GaTe (gallium(II) telluride), two-dimensional crystal, +0.75% in-plane biaxial strain
functional: GGA-PBE
hole effective mass (harmonic mean over directions): 1.647 m_e
strain energy: 0.674 meV atom⁻¹
mean normal membrane stress (tension positive): 0.502 N/m

CaAl₂Si₂ (P3̄m1)
functional: r²SCAN
density of states within about 0.2 eV of the Fermi energy: 0.089 states/eV per atom
m.p.: 1309 K
expt.: melting point = 940 °C (congruent, approximate)

FePd₂Ni₃ (P4mm)
functional: LDA
net magnetization: 0.86 Bohr magnetons per atom

InSe (indium monoselenide) (Pnnm), initial symmetry P21/c
functional: GGA-PBEsol
density: 6.355 g/cm^3
mean nearest-neighbour (NN) spacing: 2.647 Å
a: 4.421 Å
lattice parameter b: 11.09 Å
lattice constant c: 4.130 Å
minimum nearest-neighbour distance for In: 2.647 Å
expt.: InSe (phase not stated): density = 5560 kg/m³